Simulation summary

r2SCAN + SOC gives electron carriers in MgCd3O4 (P-43m) (remark: The undoped crystal's own electrons and holes change the coefficient by 10 μV/K or more up to 10¹⁸ per cm³ at 900 K, and the second set's often at heavier doping and lower temperature too. Those values hang on the gap, and on giving electrons and holes the same relaxation time. r2SCAN usually makes a gap too narrow. HSE06 gives these bands a gap of 1.83 eV) a thermopower at 900 K for a doping level of 1e+18 cm⁻³ of -363 μV/K, a thermopower at 900 K for a doping level of 1e+19 cm⁻³ of -238 μV/K and a thermopower at 900 K for a doping level of 1e+20 cm⁻³ of -93 μV/K.

HSE06 + SOC gives electron carriers in wolframite-type InVO4 (P2/c) a thermopower at 300 K for a doping level of 1e+18 cm⁻³ of -652 μV/K, a thermopower at 300 K for a doping level of 1e+19 cm⁻³ of -453 μV/K, a thermopower at 300 K for a doping level of 1e+20 cm⁻³ of -258 μV/K and a thermopower at 300 K for a doping level of 1e+21 cm⁻³ of -89 μV/K.

DFT-r2SCAN gives Pr2ZrS5 (Pnma) a √⟨u_a²⟩ of Pr at 298 K of 0.087 angstrom, a √⟨u_b²⟩ of Pr at 298 K of 0.073 angstrom, an rms displacement of Pr along c at 298 K of 0.083 angstrom, a √⟨u_a²⟩ of Zr at 298 K of 0.078 angstrom, a √⟨u_b²⟩ of Zr at 298 K of 0.077 angstrom and an rms displacement of Zr along c at 298 K of 0.074 angstrom.

r2SCAN + SOC gives Ca6AlN5 (P63/mcm) (remark: The undoped crystal's own electrons and holes change the coefficient by 10 μV/K or more up to 10¹⁹ per cm³ at 900 K, and the second set's often at heavier doping and lower temperature too. Those values, of which some even have their sign reversed, hang on the gap, and on giving electrons and holes the same relaxation time. r2SCAN usually makes a gap too narrow. HSE06 gives these bands a gap of 1.50 eV) an intrinsic electrical conductivity in the a direction divided by the relaxation time at 600 K of 0.00092 ×10¹⁸ per Ω m s, an intrinsic electrical conductivity in the a direction divided by the relaxation time at 900 K of 0.036 ×10¹⁸ per Ω m s, a σc/τ (undoped, 600 K) of 0.0012 ×10¹⁸ per Ω m s and a σc/τ (undoped, 900 K) of 0.048 ×10¹⁸ per Ω m s.

r2SCAN+rVV10 gives BaIn2Te2Se2 (Cccm) (at 300 K) a lattice thermal conductivity along the a axis of 2.0 W/m·K, a κL along b of 1.2 W/m·K and a lattice thermal conductivity κl in the c direction of 1.1 W/m·K.

r2SCAN+rVV10 and r2SCAN predicts that AgMgGaTe3 (Cm) (remark: signs depend on the cell's orientation) has a piezoelectric modulus d31 of 1.2 pC/N, a piezoelectric modulus d32 of 0.5 pC/N, a piezoelectric modulus d33 of -2.1 pC/N and a piezoelectric modulus d35 of -1.4 pC/N.

DFT-r2SCAN gives CaHfSi2O7 (C2) (at T = 600 K) a grain-interior phonon thermal conductivity parallel to a at 100 nm grain size of 1.8 W/m·K, a lattice contribution to the thermal conductivity along b within one grain of size 100 nm of 1.4 W/m·K and a c-axis lattice thermal conductivity of a single 100 nm grain of 1.9 W/m·K.

r2SCAN+rVV10 gives bulk Janus 3R-MoSeS an αV/3 at 100 K of 4.8 ppm/K, an αV/3 at 200 K of 6.9 ppm/K, an αV/3 at 300 K of 7.7 ppm/K, an αV/3 at 400 K of 8.0 ppm/K, an αV/3 at 500 K of 8.1 ppm/K and an αV/3 at 700 K of 8.3 ppm/K.